Ti<sub>3</sub>InAl<sub>2</sub> (P4/mmm); r2SCAN; resistivity from phonons at 300 K (in the basal plane) 12.64 μΩ cm; resistivity from phonons at 300 K (along c) 58.39 μΩ cm; electron-phonon coupling constant λ 0.268; electrons' mean free path at 300 K 7.105 nm
AuAg (R-3m); r2SCAN; resistivity from phonons at 300 K (in the basal plane) 2.645 μΩ cm; resistivity from phonons at 300 K (along c) 2.792 μΩ cm; electron-phonon coupling constant λ 0.189; electrons' mean free path at 300 K 33.93 nm
Mo4AuC2As (P-6m2); r2SCAN (remark: doubtful); resistivity from phonons at 300 K (in the basal plane) 95.13 μΩ cm; resistivity from phonons at 300 K (along c) 139.5 μΩ cm; electron-phonon coupling constant λ 1.510; electrons' mean free path at 300 K 1.294 nm
Mg<sub>3</sub>ZrRh<sub>4</sub> (R-3m); r2SCAN; resistivity from phonons at 300 K (in the basal plane) 6.338 μΩ cm; resistivity from phonons at 300 K (along c) 7.254 μΩ cm; electron-phonon coupling constant λ 0.146; electrons' mean free path at 300 K 18.87 nm
ordered Hf<sub>0.5</sub>Zr<sub>0.5</sub>AgCuAl (P-4m2); r2SCAN; resistivity from phonons at 300 K (in the basal plane) 22.84 μΩ cm; resistivity from phonons at 300 K (along c) 23.73 μΩ cm; electron-phonon coupling constant λ 0.477; electrons' mean free path at 300 K 5.821 nm
Al2ScSn (P4/mmm), on the lattice of Mg2ScSn; r2SCAN; resistivity from phonons at 300 K (in the basal plane) 25.17 μΩ cm; resistivity from phonons at 300 K (along c) 21.00 μΩ cm; electron-phonon coupling constant λ 0.837; electrons' mean free path at 300 K 4.974 nm
Rh (P63/mmc), -1% biaxial strain in the (0001) plane; PBEsol; resistivity from phonons at 300 K (in the basal plane) 6.848 μΩ cm; resistivity from phonons at 300 K (along c) 6.116 μΩ cm; electron-phonon coupling constant λ 0.390; electrons' mean free path at 300 K 6.647 nm [measured: unstrained Rh (Fm-3m): resistivity = 4.51 μΩ cm (293 K, cold worked), electron–phonon coupling constant = 0.27 (empirical, from tunnelling, Tc and specific heat); unstrained Rh (fcc, Fm-3m): resistivity = 4.35 μΩ cm (273 K)]
ordered Ga<sub>1.5</sub>Al<sub>0.5</sub>NP (P3m1); PBEsol (remark: doubtful); resistivity from phonons at 300 K (in the basal plane) 48.62 μΩ cm; resistivity from phonons at 300 K (along c) 73.94 μΩ cm; electron-phonon coupling constant λ 0.204; electrons' mean free path at 300 K 22.79 nm